DFT results

We ran GGA-PBEsol on Rh3Sn (I4/mmm) and found that its D(E) averaged from about 0.4 eV below to about 0.4 eV above E$_{F}$ is 1.077 states/eV per atom.
When the (001) face of Ca$_{8}$PtIn$_{2}$ (C2/m) (13.5 Å thick film) is calculated with r²SCAN+SOC, the computed band gap E$_{g}$ is 0.00 eV.
We ran HSE on a $\mathrm{In_{Ga}}^{0}$ center (site 1 of 2) in InCu$_{3}$Ga$_{4}$O$_{8}$ (Pmm2) (simulation box of 32 atoms) and found that its computed gap between the highest occupied and lowest unoccupied levels is 0.000 eV.
We ran BEEF-vdW on ordered Al$_{0.25}$Ga$_{0.75}$SI (Cm) and found that its formation energy per atom is -0.80 eV per atom.